1. hydroxylated α-cristobalite SiO2(101) (single silanols, 4.9 OH/nm²), band of the O-H stretch of weakly hydrogen-bonded OH bonded to Si (the higher in wavenumber of 2 such; 2 modes per cell) at the reacting site before the step O-H* + Hf(NEt2)4 → O-Hf(NEt2)3* + HNEt2, 1.6 nm² surface cell: DFT (PBEsol) (remark: such values missed their lab check in r2SCAN+rVV10) ω_harm (intensity-weighted mean) 3588 cm-1